DFT (r2SCAN) predicts that PtCo3Al4 [P4/mmm] (+1.5% uniaxial strain along [110], other dimensions held) has an optical reflectivity at a wavelength of 589 nm of 45.60 %, a 589 nm refractive index of 2.562, an absorption index k at 589 nm of 2.480, a 193 nm refractive index of 2.326 and an absorption index k at 193 nm of 2.236.
PET-OMat-S (machine-learned potential) predicts that Fe2RuMn3Ni2 [R3m] has a min. optical phonon freq. at Γ (imag. as negative) of 49.76 cm⁻¹.